Cr2La2BaO7 (space group I4/mmm, #139), at 600 K | r2SCAN+U | median free path (heat carriers): 25 nm | median speed (heat carriers): 3.5 km/s | median lifetime (heat carriers): 7.2 ps
Ba3CaNb2O9 (space group P-3m1) | r²SCAN | highest polar longitudinal frequency: 820 cm-1